Simulation summary

Tl<sub>2</sub>Se<sub>5</sub> (C2/m); HSEsol; net moment: 0.00 μB per atom
ZnTaO<sub>3</sub> (P-31m); DFT-r2SCAN; net moment: 0.00 μB per atom